{"compound": "SiGe₉", "space_group": "I4̄m2, No. 119", "system": "uniaxially strained by -1.6% along [110]", "method": "DFT-LDA", "remark": "without LO-TO splitting", "highest phonon wavenumber at q = 0 (without LO–TO splitting) [1/cm]": 404}
{"compound": "BeZnSnSiP4", "space_group": "I-4", "method": "MGGAC", "hole eff. mass (directional harmonic avg.) [m_e]": 0.304}
{"compound": "HfZrTiSe₆", "space_group": "P312, No. 149", "method": "r2SCAN+D3(BJ)", "remark": "without LO-TO splitting", "highest phonon wavenumber at q = 0 (without LO–TO splitting) [1/cm]": 261}
{"compound": "MgCdCa2O4", "space_group": "R3m", "method": "SevenNet-l3i5 (machine-learned potential)", "C44 [GPa]": 17.21, "VRH Poisson's ratio": 0.376, "polycrystalline P-wave velocity [km/s]": 5.603, "shear sound speed (polycrystalline) [km/s]": 2.500, "Debye temperature from elastic constants [K]": 330.2}